DFT results

monoclinic HfO2 (space group P21/c), Sr on Hf's site, net spin 1 μB at charge -1 and 0 μB at charge -2 by DD-r²SCAN + one-dimensional multiphonon theory with HSE06 coupling (remark: one charge is never the lowest (negative U); the host also self-traps holes; from an extrapolated curve; near or past the s-wave limit, so it only shows fast capture; such values missed their lab check badly, and real capture can be far faster) => direct multiphonon capture cross-section at 300 K (hole capture at charge -2) 5.6e-14 cm²